Simulation summary

According to r²SCAN+rVV10, WMo7Se16 in Cm, #8 has a modulus of rigidity of 34 GPa and a Young modulus of 83 GPa.
At the DFT-r2SCAN level, the (011) surface of Hf2AlSi2 in Immm shows a surface energy γ of 1.52 J m⁻².
At the DFT-PBEsol level, H in an interstitial position in NbCoAs in Pnma, #62 shows a binding energy for single-H insertion of -0.46 eV, a partial atomic volume of a single added H atom of 2.5 Å3 and a change in total magnetic moment of the cell on adding one H atom of 0.00 μB.
At the DFT-r2SCAN level, Mo3PdPtN in P213 shows a bulk elastic modulus of 299 GPa.